Computed values

Task: estimate the r2SCAN result for monoclinic ordered Sc0.6Al0.4N (C2/m).
Answer: computed smallest valence-to-conduction band gap at the same k-point 1.929 eV

Task: estimate the r2SCAN result for rhombohedral CsBrF2 (R-3m).
Answer: computed smallest valence-to-conduction band gap at the same k-point 3.765 eV

Q: What does r2SCAN0 give for BaBePH (P3m1)?
A: The computed smallest valence-to-conduction band gap at the same k-point is 3.647 eV.

Q: What does M08-SO give for AuIn2AsTe2 (I-4m2)?
A: The computed smallest valence-to-conduction band gap at the same k-point is 0.970 eV.

Q: What does PBE0 give for B3P2Sb (P3m1)?
A: The computed smallest valence-to-conduction band gap at the same k-point is 3.047 eV.

Q: What does vdW-DF3-opt1 give for orthorhombic C4N6 (Cmce)?
A: The computed smallest valence-to-conduction band gap at the same k-point is 1.220 eV.

Q: What does LDA give for NaBiHf2O6 (R3) (+3% uniaxial strain along [11-20], other dimensions held)?
A: The computed smallest valence-to-conduction band gap at the same k-point is 3.334 eV.

Q: What does HSE06 give for monoclinic ordered CsCuTe0.75Se0.25 (Cm) (uniaxial [100] strain of -3%)?
A: The computed smallest valence-to-conduction band gap at the same k-point is 2.588 eV.

Task: estimate the LDA result for ClF (P21/c) (at 6 GPa).
Answer: computed smallest valence-to-conduction band gap at the same k-point 1.238 eV

Q: What does MN15 give for InGa3Te3S (P3m1) (+2% biaxial strain in the (0001) plane, other dimensions held)?
A: The computed smallest valence-to-conduction band gap at the same k-point is 2.097 eV.

Task: estimate the Hartree-Fock result for orthorhombic ordered Cd0.4Hg0.4Zn0.2Te (Imm2).
Answer: computed smallest valence-to-conduction band gap at the same k-point 6.587 eV

Q: What does DD-r2SCANH give for tetragonal AgLuBa2O4 (P4/mmm)?
A: The computed smallest valence-to-conduction band gap at the same k-point is 3.960 eV.

Q: What does HISS give for monoclinic Sb2OSe2 (C2/m)?
A: The computed smallest valence-to-conduction band gap at the same k-point is 1.725 eV.

Task: estimate the r2SCAN50 result for trigonal YLa3S6 (P3m1) ((11-20) in-plane biaxial strain of -1.5%, no out-of-plane cell relaxation).
Answer: computed smallest valence-to-conduction band gap at the same k-point 5.475 eV

Q: What does DD-RSH-CAM give for orthorhombic TiLi2Cs2Te4 (C222)?
A: The computed smallest valence-to-conduction band gap at the same k-point is 3.006 eV.

Task: estimate the r2SCAN0 result for trigonal Al3AsSb2 (P3m1) (P = 1 GPa).
Answer: computed smallest valence-to-conduction band gap at the same k-point 1.951 eV